Calculated properties

TmFe6Sn6 [P6/mmm], (11-20) surface
functional: DFT-r2SCAN
WF: 4.02 eV

argutite (germanium dioxide), (110) slab, on: cation
functional: r2SCAN+U
cation-site CO adsorption energy: -0.51 eV